First-principles data

r2SCAN molecular dynamics predicts that the recoil ejection of O from the surface of (101̄0)-oriented ruthenium with 6.5 × 10¹⁴ oxygen atoms/cm² added to its bare surface (topmost O, bonded to 3 Ru atoms of the slab, initial velocity along the outward normal, 0.92 nm² supercell, T = 0 K) (remark: this method missed its lab check on differences between elements' cohesive energies; from the kinematics of one elastic head-on hit from behind, so not a sputtering threshold) has a He ion energy at which the maximum energy transfer equals the threshold recoil energy of 9.28 eV, a Ne ion energy at which the maximum energy transfer equals the threshold recoil energy of 6.02 eV, an Ar ion energy at which the maximum energy transfer equals the threshold recoil energy of 7.28 eV, a Kr ion energy at which the maximum energy transfer equals the threshold recoil energy of 11.0 eV, a Xe ion energy at which the maximum energy transfer equals the threshold recoil energy of 15.3 eV and a critical electron-beam energy for recoil ejection of 41.6 keV.
r2SCAN molecular dynamics predicts that the recoil ejection of H from the surface of hydrogen-terminated silicon (100)-(2×1) with singly capped dimer atoms, modified by adding 1.7 × 10¹⁴ cm⁻² of HCl (H atom 0.56 Å below the topmost atom, with 1 H-Si bond to the surface, recoil along the outward surface normal, 1.18 nm² cell, 0 K) (remark: this method missed its lab check on differences between elements' cohesive energies; from the kinematics of one elastic head-on hit from behind, so not a sputtering threshold) has a He ion energy at which the maximum energy transfer equals the threshold recoil energy of 5.61 eV, a Ne ion energy at which the maximum energy transfer equals the threshold recoil energy of 19.9 eV, an Ar ion energy at which the maximum energy transfer equals the threshold recoil energy of 37.5 eV, a Kr ion energy at which the maximum energy transfer equals the threshold recoil energy of 76.7 eV, a Xe ion energy at which the maximum energy transfer equals the threshold recoil energy of 119 eV and a critical electron-beam energy for recoil ejection of 1.65 keV.
r2SCAN molecular dynamics gives the recoil ejection of Ga from the surface of β-Ga₂O₃(010), bare and reconstructed (Ga bound to the surface by 4 Ga-O bonds and 0.29 Å lower than the top atom of the slab, kicked 50° off the outward normal along a random unobstructed azimuth, 1.37 nm² lateral cell, 0 K) (remark: not checked against measurements; it probably has to squeeze past another atom; a weaker kick sends it skimming sideways, and might free it in the end; from the kinematics of one elastic head-on hit from behind, so not a sputtering threshold) a He ion energy at which the maximum energy transfer equals the threshold recoil energy of 98.6 eV, a Ne ion energy at which the maximum energy transfer equals the threshold recoil energy of 29.1 eV, an Ar ion energy at which the maximum energy transfer equals the threshold recoil energy of 21.9 eV, a Kr ion energy at which the maximum energy transfer equals the threshold recoil energy of 20.4 eV, a Xe ion energy at which the maximum energy transfer equals the threshold recoil energy of 22.3 eV and a critical electron-beam energy for recoil ejection of 448 keV.
r2SCAN molecular dynamics gives the recoil ejection of H from the surface of (110)-oriented tungsten with 14.2 × 10¹⁴ hydrogen atoms/cm² added to its bare surface (topmost H, bonded to 3 W atoms of the slab, initial velocity along the outward normal, 0.85 nm² supercell, T = 0 K) (remark: this method missed its lab check on differences between elements' cohesive energies; from the kinematics of one elastic head-on hit from behind, so not a sputtering threshold) a He ion energy at which the maximum energy transfer equals the threshold recoil energy of 4.99 eV, a Ne ion energy at which the maximum energy transfer equals the threshold recoil energy of 17.7 eV, an Ar ion energy at which the maximum energy transfer equals the threshold recoil energy of 33.4 eV, a Kr ion energy at which the maximum energy transfer equals the threshold recoil energy of 68.3 eV, a Xe ion energy at which the maximum energy transfer equals the threshold recoil energy of 106 eV and a critical electron-beam energy for recoil ejection of 1.47 keV.
r2SCAN molecular dynamics predicts that the recoil ejection of Ge from the surface of Ge(100)-(2×1), with one H on each dimer atom (kick along the outward normal to the Ge atom, which has 4 Ge-Ge bonds to the surface and lies 2.72 Å below the highest atom, 1.28 nm² cell at 0 K) (remark: this method missed its lab check on differences between elements' cohesive energies; it probably has to squeeze past another atom; from the kinematics of one elastic head-on hit from behind, so not a sputtering threshold) has a He ion energy at which the maximum energy transfer equals the threshold recoil energy of 53.9 eV, a Ne ion energy at which the maximum energy transfer equals the threshold recoil energy of 15.7 eV, an Ar ion energy at which the maximum energy transfer equals the threshold recoil energy of 11.7 eV, a Kr ion energy at which the maximum energy transfer equals the threshold recoil energy of 10.7 eV, a Xe ion energy at which the maximum energy transfer equals the threshold recoil energy of 11.6 eV and a critical electron-beam energy for recoil ejection of 278 keV.
r2SCAN molecular dynamics gives the recoil ejection of O from the surface of clean amorphous HfO₂ surface (O bonded to 3 Hf atoms of the slab and 1.21 Å lower than the highest atom, initial velocity along the outward normal, 1.19 nm² supercell, T = 0 K) (remark: not checked against measurements; a weaker kick sends it skimming sideways, and might free it in the end; a learned potential made the glass; from the kinematics of one elastic head-on hit from behind, so not a sputtering threshold) a He ion energy at which the maximum energy transfer equals the threshold recoil energy of 16.9 eV, a Ne ion energy at which the maximum energy transfer equals the threshold recoil energy of 11.0 eV, an Ar ion energy at which the maximum energy transfer equals the threshold recoil energy of 13.3 eV, a Kr ion energy at which the maximum energy transfer equals the threshold recoil energy of 20.1 eV, a Xe ion energy at which the maximum energy transfer equals the threshold recoil energy of 28.0 eV and a critical electron-beam energy for recoil ejection of 73.7 keV.
r2SCAN molecular dynamics predicts that the recoil ejection of Mo from the surface of (110)-oriented molybdenum with 4.8 × 10¹⁴ fluorine atoms/cm² added to its bare surface (Mo pushed directly away from the surface along its normal, 10 Mo-Mo and 2 Mo-F bonds holding it, 1.37 Å beneath the uppermost atom, 0.84 nm² cell at 0 K) (remark: this method missed its lab check on differences between elements' cohesive energies; it probably has to squeeze past another atom; from the kinematics of one elastic head-on hit from behind, so not a sputtering threshold) has a He ion energy at which the maximum energy transfer equals the threshold recoil energy of 57.0 eV, a Ne ion energy at which the maximum energy transfer equals the threshold recoil energy of 15.3 eV, an Ar ion energy at which the maximum energy transfer equals the threshold recoil energy of 10.6 eV, a Kr ion energy at which the maximum energy transfer equals the threshold recoil energy of 8.80 eV, a Xe ion energy at which the maximum energy transfer equals the threshold recoil energy of 8.98 eV and a critical electron-beam energy for recoil ejection of 297 keV.